DFT results

formula, space group, functional, remark, calculated onset above band gap [eV], onset of direct absorption at 10 per μm [eV], direct absorption at 589 nm [per μm], efficiency of an ideal solar cell 0.5 μm thick by direct absorption [%]
NpAgCl6, "C2/m, monoclinic", r²SCAN+rVV10 shifted to the HSE06 gap, -, 0.14, 1.71, 22, 12.8
PbSr4Se5, "I4/m, tetragonal", r²SCAN shifted to the HSE06 gap + spin-orbit coupling, -, 0.00, 2.26, 0.00, 17.2
Fe2CeF8, "Cm, monoclinic", r²SCAN+U shifted to the HSE06 gap, -, 0.39, 1.66, 0.00, 5.3
CuBiLaBaO5, "P4mm, tetragonal", r²SCAN shifted to the HSE06 gap, -, 0.17, 1.79, 12, 28.0
CrCePb2O6, "P2_1/c, monoclinic", r²SCAN+U shifted to the HSE06 gap, -, 0.42, 2.04, 12, 24.0
WMo2Te6, P-6m2, r²SCAN+rVV10 shifted to the HSE06 gap, -, 0.19, 1.55, 30, 29.0
Sr2Na4GeP4, "Cc, monoclinic", r²SCAN+rVV10 shifted to the HSE06 gap, -, 0.21, 2.61, 4.0, 27.6
CdBiO2At, "P2_1/m, monoclinic", r²SCAN shifted to the HSE06 gap + spin-orbit coupling, -, 0.36, 2.84, 2.3, 18.0
InCdBiCl6, "P-31c, trigonal", r²SCAN shifted to the HSE06 gap + spin-orbit coupling, -, 0.06, 2.76, 0.00, 9.7
Nb6CsI11, "P6_322, hexagonal", r²SCAN+rVV10 shifted to the HSE06 gap, -, 0.08, 3.17, 2.9, 27.8
RhLi2K3F9, "P-3m1, trigonal", r²SCAN shifted to the HSE06 gap, -, 0.00, 2.28, 0.00, 9.6
TcRhAcO6, "P312, trigonal", r²SCAN shifted to the HSE06 gap, -, 0.10, 1.39, 28, 29.9
CaP7, P21/c, r²SCAN shifted to the HSE06 gap, -, 0.36, 2.40, 4.2, 18.6
Rb3Bi2InS6, C2/m, r²SCAN shifted to the HSE06 gap + spin-orbit coupling, -, 0.41, 2.50, 0.045, 13.7
MoNbMnO6, "P4_2nm, tetragonal", r²SCAN+U shifted to the HSE06 gap, -, 0.14, 2.25, 9.0, 22.7
TmTbTl2S4, "P2/m, monoclinic", r²SCAN+rVV10 shifted to the HSE06 gap, 4f levels left out, 1.38, 3.72, 0.00, 1.5